First-principles data

Task: estimate the HSE06 on r2SCAN geometries result for a Ga atom (neighbours O at 1.82, 1.84 and 1.88 Å; H at 1.63 Å; nearest metal In at 2.89 Å; 1.63 Å from the defect) at interstitial H (charge -1; as H on metal; nearest metals Ga at 1.6 Å, In at 2.1 Å, Zn at 2.6 Å, Zn at 3.2 Å and Zn at 3.3 Å) in a-InGaZnO4 obtained at a quenching rate of 3 K ps⁻¹ (remark: such values missed their lab check; a learned potential made the glass; usually not the lowest form at this charge; includes a lasting rearrangement of the glass).
Answer: quadrupole coupling C_Q of ⁷¹Ga 12.7 MHz and field-gradient asymmetry η 0.81

Task: estimate the LAK on r2SCAN geometries result for a Ga atom (bonded to 4 O at 1.80 to 1.90 Å) (the higher in coupling of 2 such) in amorphous Ga-Zn oxide (Ga:Zn = 1:2) (defect-free, quenched sample 1) (remark: such values missed their lab check; a learned potential made the glass; the sign means little, as η is near 1).
Answer: quadrupole coupling C_Q of ⁷¹Ga 15.9 MHz

Q: What does HSE06 on r2SCAN geometries give for a Ga atom (bonded to 4 O; 2.64 Å from the defect) at an O vacancy (charge +2; the missing O was bonded to 3 Ga; nearest metals Ga at 2.4 Å, Ga at 2.5 Å, Ga at 2.6 Å, Ga at 2.8 Å and Zn at 3.0 Å) in amorphous gallium zinc oxide with an atomic Ga:Zn ratio of 2:1 (remark: such values missed their lab check; a learned potential made the glass; includes a lasting rearrangement of the glass)?
A: The quadrupole coupling C_Q of ⁷¹Ga is 22.9 MHz.

Q: What does HSE06 on r2SCAN geometries give for a Ga atom (bonded to 4 O; 2.43 Å from the defect) at an O vacancy holding two H (charge +2; as one H on metal and a hydroxyl; the missing O was bonded to 3 Ga; nearest metals Ga at 1.8 Å, Ga at 1.9 Å, Ga at 2.4 Å, Ga at 3.1 Å and Ga at 3.5 Å) in amorphous Ga2O3 (remark: such values missed their lab check; a learned potential made the glass)?
A: The quadrupole coupling C_Q of ⁷¹Ga is -13.5 MHz.

Task: estimate the LAK on r2SCAN geometries result for a Ga atom (neighbours O at 1.96, 2.02, 2.04, 2.06 and 2.23 Å; H at 1.61 Å; nearest metal Ga at 2.99 Å; 1.61 Å from the defect) at interstitial H (charge -1; as H on metal; nearest metals Ga at 1.6 Å, Ga at 2.6 Å, Ga at 3.1 Å, Ga at 3.2 Å and Ga at 3.3 Å) in amorphous indium gallium oxide with an atomic In:Ga ratio of 1:5 (remark: such values missed their lab check; a learned potential made the glass; usually not the lowest form at this charge).
Answer: quadrupole coupling C_Q of ⁷¹Ga -14.7 MHz and field-gradient asymmetry η 0.26

Task: estimate the r²SCAN result for a Ga atom (bonded to 5 O at 1.88 to 2.16 Å) in amorphous indium gallium zinc oxide with an atomic ratio of In:Ga:Zn = 3:2:1 (defect-free, quenched sample 1) (remark: such values missed their lab check; a learned potential made the glass).
Answer: quadrupole coupling C_Q of ⁷¹Ga -14.9 MHz and field-gradient asymmetry η 0.50

Q: What does LAK on r2SCAN geometries give for a Ga atom (bonded to 5 O at 1.82 to 2.21 Å) in amorphous In-Ga-Zn oxide (In:Ga:Zn = 1:3:2) (defect-free, quenched sample 4) (remark: such values missed their lab check; a learned potential made the glass)?
A: The quadrupole coupling C_Q of ⁷¹Ga is 26.4 MHz.

Q: What does r²SCAN give for a Ga atom (bonded to 4 O; 3.02 Å from the defect) at interstitial H (charge +1; as a hydroxyl; nearest metals In at 2.5 Å, Ga at 2.5 Å, In at 2.6 Å, Ga at 3.0 Å and Ga at 3.0 Å) in amorphous indium gallium zinc oxide with an atomic ratio of In:Ga:Zn = 1:2:1 (remark: such values missed their lab check; a learned potential made the glass; includes a lasting rearrangement of the glass)?
A: The quadrupole coupling C_Q of ⁷¹Ga is 13.2 MHz and the field-gradient asymmetry η is 0.46.

Task: estimate the r²SCAN result for a Ga atom (bonded to 5 O at 1.90 to 1.97 Å) in amorphous indium gallium zinc oxide with an atomic ratio of In:Ga:Zn = 2:3:1 (defect-free, quenched sample 1) (remark: such values missed their lab check; a learned potential made the glass).
Answer: quadrupole coupling C_Q of ⁷¹Ga -13.6 MHz and field-gradient asymmetry η 0.76

Q: What does LAK on r2SCAN geometries give for a Ga atom (bonded to 5 O; to 4 O without the defect; 3.82 Å from the defect) at an O vacancy holding one H (charge -1; as H on metal; the missing O was bonded to 1 In and 2 Ga; nearest metals Ga at 1.4 Å, In at 1.9 Å, Ga at 2.1 Å, In at 3.4 Å and Ga at 3.5 Å) in amorphous indium gallium zinc oxide with an atomic ratio of In:Ga:Zn = 1:4:1 (remark: such values missed their lab check; a learned potential made the glass; metals trap two of the electrons, and in HSE06 such forms are almost never as stable as charge +1; the sign means little, as η is near 1)?
A: The quadrupole coupling C_Q of ⁷¹Ga is -10.7 MHz.

Task: estimate the r2SCAN with semicore states result for a Ga atom (bonded to 4 O at 1.84 to 1.93 Å) in amorphous indium gallium oxide with an atomic In:Ga ratio of 1:1 (defect-free, quenched sample 1) (remark: such values missed their lab check; a learned potential made the glass).
Answer: quadrupole coupling C_Q of ⁷¹Ga -21.1 MHz

Q: What does HSE06 on r2SCAN geometries give for a Ga atom (bonded to 4 O at 1.82 to 1.85 Å) in amorphous In-Ga oxide (In:Ga = 1:2) (defect-free, quenched sample 1) (remark: such values missed their lab check; a learned potential made the glass)?
A: The quadrupole coupling C_Q of ⁷¹Ga is 20.4 MHz.

Task: estimate the LAK on r2SCAN geometries result for a Ga atom (bonded to 4 O at 1.84 to 1.91 Å) in amorphous gallium zinc oxide with an atomic Ga:Zn ratio of 5:1 (defect-free, quenched sample 2) (remark: such values missed their lab check; a learned potential made the glass).
Answer: quadrupole coupling C_Q of ⁷¹Ga 34.8 MHz

Q: What does LAK on r2SCAN geometries give for a Ga atom (bonded to 4 O; 3.52 Å from the defect) at an O vacancy holding one H (charge +1; as H on metal; the missing O was bonded to 1 In and 2 Ga; nearest metals Ga at 1.7 Å, In at 2.2 Å, Ga at 2.4 Å, Ga at 2.7 Å and Ga at 3.5 Å) in amorphous indium gallium oxide with an atomic In:Ga ratio of 3:1 (remark: such values missed their lab check; a learned potential made the glass)?
A: The quadrupole coupling C_Q of ⁷¹Ga is -13.8 MHz.

Q: What does HSE06 on r2SCAN geometries give for a Ga atom (bonded to 4 O; 3.74 Å from the defect) at an O vacancy (charge +2; the missing O was bonded to 1 Ga and 3 Zn; nearest metals Zn at 2.1 Å, Zn at 2.2 Å, Zn at 2.3 Å, Ga at 2.4 Å and Zn at 3.5 Å) in amorphous Ga-Zn oxide (Ga:Zn = 1:5) (remark: such values missed their lab check; a learned potential made the glass; includes a lasting rearrangement of the glass)?
A: The quadrupole coupling C_Q of ⁷¹Ga is 21.0 MHz.